Computed values

triclinic C16H13NO5 [P-1] was studied in r2SCAN+rVV10, where its electron occupation of the 2p subshell per carbon atom equals 2.7, its mean energy of the filled carbon 2p states measured from the valence band edge equals -5.28 eV, its electron occupation of the 1s subshell per hydrogen atom equals 0.7, its mean energy of the filled hydrogen 1s states measured from the valence band edge equals -5.76 eV, its electron occupation of the 2p subshell per oxygen atom equals 4.4 and its mean energy of the filled oxygen 2p states measured from the valence band edge equals -4.24 eV.

triclinic cerium pentaphosphate [P1] was studied in r2SCAN+U, where its electron occupation of the 2p subshell per oxygen atom equals 4.6 and its mean energy of the filled oxygen 2p states measured from the valence band edge equals -5.56 eV.

cubic intermetallic Y2PdGa6 [Fm-3m] was studied in r2SCAN, where its electron occupation of the 4d subshell per yttrium atom equals 2.2, its yttrium 4d band centre (filled states only, Fermi level at zero) equals -2.76 eV, its electron occupation of the 4d subshell per palladium atom equals 9.2, its palladium 4d band centre (filled states only, Fermi level at zero) equals -4.27 eV, its electron occupation of the 4s subshell per gallium atom equals 1.0 and its gallium 4s band centre (filled states only, Fermi level at zero) equals -6.88 eV.

Within r2SCAN, orthorhombic La3GeSi [Pmmn] is found to have an electron occupation of the 5d subshell per lanthanum atom of 2.2, a lanthanum 5d band centre (filled states only, Fermi level at zero) of -1.59 eV, an electron occupation of the 4f subshell per lanthanum atom of 0.1, a lanthanum 4f band centre (filled states only, Fermi level at zero) of -1.24 eV, an electron occupation of the 4s subshell per germanium atom of 1.3 and a germanium 4s band centre (filled states only, Fermi level at zero) of -8.21 eV.